Computed values

Crystal & System & Functional & Remark & log10 of the uptake selectivity for Ru(0001) over SiO$_2$ (ratio of rates) at 150 °C & log10 of the uptake selectivity for Ru(0001) over SiO$_2$ (ratio of rates) at 250 °C & log10 of the uptake selectivity for Ru(0001) over SiO$_2$ (ratio of rates) at 350 °C \\
\hline
pristine Ru(0001) compared to a-SiO$_2$ with a surface OH density of 4.1 per nm² & initial uptake of pentakis(dimethylamido)tantalum after the inhibitor aniline (100 Pa; a layer with a one-molecule gap in each cell wherever it stays), precursor supplied at 10 Pa & transition-state theory on r2SCAN+rVV10 (no better than guessing on published processes) & this method missed its lab check on sticking probabilities; first steps on ideal surfaces, not a film's selectivity; one patch of a glass that a learned potential made; the slab has a lower form; this approach missed its lab check on selectivity; uptake on Ru(0001) may be too high & 0.0 & -0.4 & -1.7 \\